gaseous BiPh (name: phenylbismuth) was studied in binary-encounter-Bethe (BEB) theory on G0W0 levels//ωB97X-D3(BJ) (remark: not checked against measurements), where its total electron-impact ionization cross section at 8 eV equals 0.0796 Å², its total electron-impact ionization cross section at 10 eV equals 1.13 Å², its total electron-impact ionization cross section at 12 eV equals 2.81 Å², its total electron-impact ionization cross section at 15 eV equals 5.44 Å², its total electron-impact ionization cross section at 20 eV equals 9.66 Å² and its total electron-impact ionization cross section at 30 eV equals 15.3 Å².
a near-interface V_S–H complex for h-BN on single-layer MoS<sub>2</sub> (z = 1.5 Å into the MoS<sub>2</sub> monolayer, with z = 0 at interface 1) was studied in HISS (remark: one site in one model; the defect moves or rebonds away from this site; includes a wider rearrangement of the stack; not checked against measurements), where its passivation reaction energy (negative if exothermic) exchanging atoms with H2 molecules (Fermi level at mid-gap of monolayer MoS2) equals -0.60 eV.
The C–Zn complex (C<sub>O</sub>–Zn<sub>Al</sub>) in alpha-Al<sub>2</sub>O<sub>3</sub> (space group R-3c, No. 167) (charge +2, C1 symmetry, local vibrational mode: the highest of 2) was studied in HSE06 at r2SCAN's lattice (remark: its lab check passed, but had no case like this), where its harmonic wavenumber equals 1086 cm-1.
Within DFT-r2SCAN, a Ga atom (bonded to 4 O; 3.68 Å from the defect) at an O vacancy holding one H (charge +1; as H on metal; the missing O was bonded to 1 Ga and 2 Zn; nearest metals Zn at 1.8 Å, Ga at 1.8 Å, Ga at 2.8 Å, Zn at 2.9 Å and Zn at 3.4 Å) in amorphous oxide with a metal composition of In:Ga:Zn = 1:3:6 (remark: not checked against measurements; a learned potential made the glass; without the cell's charged background, about 0.2 eV higher per unit of positive charge; with the core hole its sign may differ) is found to have an initial-state Ga 1s binding-energy shift (relative to its element's mean in the defect-free film) of 0.35 eV and an initial-state Ga 1s binding-energy shift (relative to the same atom without the defect) of 0.00 eV.
the reaction Si3H8* → SiH3SiH2* + SiH3* on Co/Si-terminated CoSi(100) precovered with 3.2 Me-amd per nm² (1.56 nm² cell, Me-amd: N,N'-dimethylacetamidinate) was studied in harmonic transition-state theory on r2SCAN+rVV10//rev-vdW-DF2 (remark: the same calculation in rev-vdW-DF2 missed its lab check on clean surfaces' barriers; the layer has a lower arrangement that the search missed; the barrier may be far too high, as the path may not begin at the reactant's lowest pose; the barrier may be too low, as DFT didn't follow the whole path; the slab's lower magnetic state isn't used), where its log10 of the backward rate constant in s⁻¹ (300 °C, per site at unit coverages) equals -6.9 and its log10 of the reaction probability per collision from the gas (300 °C, if the layer doesn't block it) equals -11.0.
An ordered monolayer of the carboxylic acid C7H5F9O2 (R-COOH → RCOO* + H*, R = 1H,1H,2H,2H-perfluorohexyl, H* on a surface anion) on clean wz-ZnO(10-10) surface (Γ = 1.99 molecules nm⁻², 1/cell) was studied in optB88-vdW on rev-vdW-DF2 geometries (remark: not checked against measurements), where its reaction energy per molecule (from the uncoated surface and the gas, negative if favourable) equals -3.36 eV.
Within ωB97M-V//ωB97X-D3(BJ), the gas-phase dissociative electron attachment e⁻ + ScPhCl2 → ScPhCl⁻ (rearranged) + Cl (remark: not checked against measurements; spin-contaminated) is found to have a thermochemical threshold energy at 0 K of 4.18 eV.
Within rev-vdW-DF2, the band of the symmetric C-H stretch of CH2 bonded to C and O (one mode per cell) at the reacting site after the step O-H* + SiMe3(OEt) → O-SiMe2(OEt)* + CH4 on α-cristobalite SiO<sub>2</sub>(101) slab bearing 4.9 single silanols (≡Si-OH) per square nanometer of surface (cell area 1.6 nm²) (remark: the product may have lower forms) is found to have a mean length of the stretching bonds of 1.105 Å.
HCHO adsorbed on Mo(110) precovered with 6.2 I per nm² (1.12 nm² cell) was studied in rev-vdW-DF2, where its shortest bond from adsorbate C to surface Mo equals 2.18 Å, its shortest bond from adsorbate O to surface Mo equals 2.13 Å, its C-H bond length within the adsorbate equals 1.10 Å and its C-O bond length within the adsorbate equals 1.43 Å.
the reaction SiFI2* → SiI2* + F* on Co/Si-terminated CoSi2(110) was studied in harmonic transition-state theory on rev-vdW-DF2 (remark: this method missed its lab check on barriers), where its log10 of the forward rate constant in s⁻¹ (200 °C) equals 4.0, its log10 of the forward rate constant in s⁻¹ (300 °C) equals 5.5 and its log10 of the forward rate constant in s⁻¹ (400 °C) equals 6.5.
Within PBEsol ΔSCF on r2SCAN+rVV10 geometries, a surface Hf atom (bonded to 6 O, and to O of the adsorbate; 3.0 Å below the adsorbate-free surface's top heavy atom) beside the adsorbed product of the step O-H* + Ti(OiPr)4 → O-Ti(OiPr)3* + iPrOH on amorphous HfO<sub>2</sub> bearing 6.7 OH groups per square nanometer (adsorption density 0.84 nm⁻²) (remark: its lab check passed, but had no case like this; one small patch, and a learned potential made the glass; the product may have lower forms; less sure for a transition metal in a compound) is found to have a core-level Hf 4f7/2 binding-energy shift (relative to the substrate's own line) of 0.40 eV.
Within DD-PBE0 on HSE06 geometries, an Y substitutional on Ge (Y<sub>Ge</sub>) in alpha-quartz GeO<sub>2</sub> (charge 0, spin 1/2, about C1 symmetry, nucleus: Ge with 4 O at 1.73 to 1.81 Å, 1.81 Å from the atom with the most spin) (remark: a lower, rearranged state exists) is found to have a quadrupole coupling eQVzz/h of ⁷³Ge of -21.1 MHz and a net spin on the atom (in its Voronoi cell) of -0.008 electrons.
Within PBE0-D3(BJ)/SMD//B3LYP-D4, the aqueous cleavage of the Si-Si bond of Si(OH)3-SiH2CH3 (a cluster model of carbon-doped silicon) by water (3 further explicit waters, in pure water, associative path) (remark: this method missed its lab check) is found to have a Gibbs energy of the reactant complex relative to the separated reactants (25 °C) of 9.0 kJ/mol, a Gibbs energy of the first transition state relative to the separated reactants (Si-O forms and 3 H transfers, 25 °C) of 102.1 kJ/mol, a Gibbs energy of the intermediate relative to the separated reactants (adduct, 25 °C) of 55.7 kJ/mol, a Gibbs energy of the second transition state relative to the separated reactants (Si-Si breaks and 4 H transfers, 25 °C) of 120.2 kJ/mol and a Gibbs energy of the product complex relative to the separated reactants (25 °C) of -88.7 kJ/mol.
Within DFT-r2SCAN, an O atom (bonded to 2 Ga and 1 Zn; to 1 In, 2 Ga and 1 Zn without the defect; 1.88 Å from the defect) at interstitial H (charge +1; as a hydroxyl; nearest metals Ga at 2.4 Å, Ga at 2.4 Å, Ga at 2.8 Å, Zn at 2.9 Å and Ga at 3.0 Å) in amorphous oxide with a metal composition of In:Ga:Zn = 1:4:1 (remark: not checked against measurements; a learned potential made the glass; without the cell's charged background, about 0.2 eV higher per unit of positive charge; with the core hole its sign may differ) is found to have an initial-state O 1s binding-energy shift (relative to its element's mean in the defect-free film) of 0.33 eV and an initial-state O 1s binding-energy shift (relative to the same atom without the defect) of 0.04 eV.
Within r2SCAN + one-dimensional multiphonon theory with HSE06 coupling, antisite S on the Zn sublattice (S<sub>Zn</sub>) in zinc-blende ZnS (total magnetic moment 1 μB for q = +1 and 0 μB for q = 0) (remark: the carrier changes its orbital on the way; one vibration describes it poorly; from an extrapolated curve; such values missed their lab check badly, and real capture can be far faster) is found to have a direct multiphonon capture cross-section at 300 K (hole capture at charge 0) of 6.1e-15 cm².
The Cu–O complex (Cu<sub>Ga</sub>–O<sub>As</sub>) in zinc-blende GaAs (space group F-43m, No. 216) (charge state -1) was studied in DFT-r2SCAN (remark: such values missed their lab check; one k-point can split like atoms by about 0.3 eV), where its initial-state As 3d binding-energy shift from the perfect crystal (mean over 3 atoms 3.1 Å from the defect's centre) equals -0.72 eV, its initial-state As 3d binding-energy shift from the perfect crystal (mean over 2 atoms 4.0 Å from the defect's centre) equals -0.14 eV and its initial-state As 3d binding-energy shift from the perfect crystal (mean over 3 atoms 5.0 Å from the defect's centre) equals -0.14 eV.